DFT results

- Cs₂CoS₂ (Ibam): PBE maximum on-site magnetic moment 1.94 μB, μ_0M_s 0.00 T, ferromagnetic stabilization energy relative to the lowest competing magnetic order -89 meV per magnetic atom
- Cs₂MnAuF₈ (P1̄): r2SCAN+U+rVV10 maximum on-site magnetic moment 3.23 μB, μ_0M_s 0.00 T, ferromagnetic stabilization energy relative to the lowest competing magnetic order -2.4 meV per magnetic atom
- Bi2MnTe3I2 (R-3m): r2SCAN+rVV10 maximum on-site magnetic moment 4.60 μB, μ_0M_s 0.21 T, ferromagnetic stabilization energy relative to the lowest competing magnetic order 0.0 meV per magnetic atom
- VReFe₂ (F4̄3m): r2SCAN maximum on-site magnetic moment 2.65 μB, μ_0M_s 1.09 T, unsigned degree of spin polarisation at EF 58 %, ferromagnetic stabilization energy relative to the lowest competing magnetic order 9 meV per magnetic atom